| Compound | Symmetry | Theory | Result |
|---|---|---|---|
| Sc6AsN2S3 | C2/m, #12 | r2SCAN meta-GGA | nitrogen 2p occupation number per atom 4.3; band center ε_2p − EF of occupied N states -4.21 eV; sulfur 3p occupation number per atom 4.8; band center ε_3p − EF of occupied S states -4.91 eV |
| Nb2Ru3Si2 | R3m, #160 | r2SCAN meta-GGA | niobium 4d occupation number per atom 4.0; occupied Nb 4d band centre relative to the VBM -2.91 eV; ruthenium 4d occupation number per atom 7.4; occupied Ru 4d band centre relative to the VBM -2.81 eV; silicon 3p occupation number per atom 2.8; occupied Si 3p band centre relative to the VBM -3.68 eV |
| CaMg6Ga | Amm2, #38 | r2SCAN meta-GGA | gallium 4s occupation number per atom 1.8; band center ε_4s − EF of occupied Ga states -5.94 eV; gallium 4p occupation number per atom 3.5; band center ε_4p − EF of occupied Ga states -2.16 eV |
| Cs2ThBr4F2 | C2/m | r2SCAN+rVV10 | bromine 4p occupation number per atom 5.5; occupied Br 4p band centre relative to the VBM -0.97 eV; fluorine 2p occupation number per atom 5.4; occupied F 2p band centre relative to the VBM -3.47 eV |
| La3AsS5Br2 | Cc, #9 | r2SCAN+rVV10 | lanthanum 5d occupation number per atom 1.7; lanthanum 4f occupation number per atom 0.2; occupied La 4f band centre relative to the VBM -1.33 eV; arsenic 4s occupation number per atom 1.7; occupied As 4s band centre relative to the VBM -10.28 eV; arsenic 4p occupation number per atom 2.7 |
| Sn2O3 | C2/m, #12 | r2SCAN+rVV10 | tin 5s occupation number per atom 1.1; occupied Sn 5s band centre relative to the VBM -5.63 eV; tin 5p occupation number per atom 1.1; occupied Sn 5p band centre relative to the VBM -4.23 eV; oxygen 2p occupation number per atom 5.0; occupied O 2p band centre relative to the VBM -3.88 eV |
| Er6Zn23Ge | Fm-3m, #225 | r2SCAN meta-GGA | germanium 4p occupation number per atom 3.2; band center ε_4p − EF of occupied Ge states -1.92 eV |
| C16H12Ag2N8 | P-1, #2 | r2SCAN+rVV10 | hydrogen 1s occupation number per atom 0.7; occupied H 1s band centre relative to the VBM -5.39 eV |
| ScZrTi2P2 | I4mm, #107 | r2SCAN meta-GGA | phosphorus 3p occupation number per atom 3.9; band center ε_3p − EF of occupied P states -4.01 eV |
| Na5SnP3 | P2_1/c, #14 | r2SCAN meta-GGA | tin 5s occupation number per atom 1.2; occupied Sn 5s band centre relative to the VBM -7.85 eV; tin 5p occupation number per atom 2.4; phosphorus 3p occupation number per atom 4.4; occupied P 3p band centre relative to the VBM -1.37 eV |
| Hf3CoAl3Si2 | P-62m, #189 | r2SCAN meta-GGA | silicon 3p occupation number per atom 3.0; band center ε_3p − EF of occupied Si states -3.97 eV |
| ZnThN2 | R-3m, #166 | r2SCAN meta-GGA | nitrogen 2p occupation number per atom 4.2; occupied N 2p band centre relative to the VBM -1.84 eV |
| Ti5Ga3 | I4/mcm, #140 | r2SCAN meta-GGA | titanium 3d occupation number per atom 2.9; band center ε_3d − EF of occupied Ti states -1.40 eV; gallium 4s occupation number per atom 1.2; band center ε_4s − EF of occupied Ga states -6.79 eV; gallium 4p occupation number per atom 2.7; band center ε_4p − EF of occupied Ga states -2.42 eV |
| CuInTiTe3 | Cmcm, #63 | r2SCAN+rVV10 | copper 3d occupation number per atom 9.8; band center ε_3d − EF of occupied Cu states -3.19 eV; indium 5s occupation number per atom 1.8; band center ε_5s − EF of occupied In states -4.08 eV; indium 5p occupation number per atom 1.3; titanium 3d occupation number per atom 2.8 |
| Tl5GaI6 | C2/m | r2SCAN+rVV10 | thallium 6s occupation number per atom 2.0; occupied Tl 6s band centre relative to the VBM -4.41 eV; thallium 6p occupation number per atom 1.0; gallium 4s occupation number per atom 2.0; occupied Ga 4s band centre relative to the VBM -3.53 eV; gallium 4p occupation number per atom 1.0 |
| BaRhGa2 | Cmcm, #63 | r2SCAN meta-GGA | gallium 4p occupation number per atom 2.3; band center ε_4p − EF of occupied Ga states -2.80 eV |